When NbSi2CGe2 (Imm2) is calculated with optB86b-vdW (remark: doubtful: it includes the strain energy of another functional's geometry), the formation energy is 0.3 eV per atom.
When CrIn2O4 (Fd-3m) is calculated with r2SCAN meta-GGA (remark: not the ground state; doubtful: it includes the strain energy of another functional's geometry), the formation energy is -1.7 eV per atom.